First-principles data

amorphous InGaZnO4, hydroxyl's O at interstitial H (charge +1) by LAK with a full core hole on r2SCAN geometries (remark: such values missed their lab check; a learned potential made the glass; some sites aren't minima in HSE06; some sites include a lasting rearrangement of the glass) -> O K-edge onset shift relative to the same atom without the defect, averaged over the 4 sites bonded to 1 Ga and 1 Zn 1.80 eV, O K-edge onset shift relative to the same atom without the defect, averaged over the 7 sites bonded to 1 Ga and 2 Zn 2.07 eV, O K-edge onset shift relative to the same atom without the defect, averaged over the 6 sites bonded to 2 In and 1 Ga 2.11 eV, O K-edge onset shift relative to the same atom without the defect, averaged over the 4 sites bonded to 2 In and 1 Zn 1.97 eV, shift of the onset of the O K-edge absorption (relative to the same atom without the defect, mean over the 3 sites where it's bonded to 3 In) 2.15 eV, O K-edge onset shift relative to the same atom without the defect, averaged over the 8 sites bonded to 1 In and 1 Ga 1.98 eV